We ran derived from a search for surface states (r2SCAN) on Zr3N4 (Pnma) (remark: may differ on a face or cut of like energy) and found that its share of the crystal's semilocal gap that the face keeps is 100 %.